Computed values

According to RPBE, MoSi₂ (C11b), (112)[11̄0] symmetric tilt GB, Zn on Si site (one solute atom per 0.82 nm²) (remark: not checked against measurements) has a segregation energy from a substitutional site in bulk MoSi2 (negative if bound) (most stable site) of -0.18 eV.
At the PBEsol level, Si substituting for Mo at the coincidence interface of tetragonal MoSi2(110) with N-terminated TiN(111) (one antisite atom per 0.71 nm², matched at 4:9 surface cells, rotated by 0.1°, TiN strained by 0.9% and 0.6%) (remark: not checked against measurements; an idealized interface, with no sites tried inside the TiN; the antisite atom relaxes over 1 Å off that site) shows a segregation energy from a substitutional site in bulk MoSi2 (negative if bound) (most stable site) of -4.98 eV.
At the r²SCAN level, Cl substituting for Mo at the metastable form of the coincidence interface of tetragonal MoSi2(110) with O-terminated α-quartz SiO2(0001) (substituting on the most open Mo site, one solute atom per 1.59 nm², matched at 9:7 surface cells, rotated by 19°, SiO2 strained by 4.4% and 4%) (remark: not checked against measurements; an idealized interface, with no sites tried inside the SiO2; the partner has distorted; the clean interface may be only metastable; a lower, rearranged form isn't counted; the host has moments that may be an artifact; the solute relaxes over 1 Å off that site) shows a segregation energy from a substitutional site in bulk MoSi2 (negative if bound) of -5.61 eV.
At the r²SCAN level, As substituting for Si at the coincidence interface of tetragonal MoSi₂(110) with Ta-terminated WC-type TaN(0001) (one solute atom per 0.71 nm², matched at 4:9 surface cells, rotated by 0.1°, TaN strained by 2.8% and 2.5%) (remark: not checked against measurements; an idealized interface, with no sites tried inside the TaN) shows a segregation energy from a substitutional site in bulk MoSi2 (negative if bound) (most stable site) of -0.22 eV.